When YCu<sub>2</sub>Ga<sub>3</sub> [#191] is calculated with MS2, the computed band gap is 0.00 eV.
We ran HSEsol on CdGeP<sub>2</sub> chalcopyrite and found that its computed band gap is 1.77 eV. As measured, it has a band gap of 1.72 eV (chalcopyrite, 298 K, direct).
We ran DFT-LDA on IrSF [#156] (pressure: 2 GPa) and found that its computed band gap is 1.15 eV.
We ran DFT (PBEsol) on AuBiTe<sub>2</sub> [#166] and found that its computed band gap is 0.00 eV.
When GaBNAs [#187] (pressure: 1.5 GPa) is calculated with rev-vdW-DF2 (remark: doubtful: two programs disagree under rev-vdW-DF2), the computed band gap is 0.00 eV.
We ran MS-B86bl on HfZrSiP [#160] and found that its computed band gap is 0.00 eV.
We ran hybrid DFT (HSE06) on CuAl<sub>5</sub>O<sub>8</sub> [#216] and found that its computed band gap is 2.77 eV.
When Bi2Sb2S3Te3 [R-3m] is calculated with optB88-vdW, the computed band gap is 0.00 eV.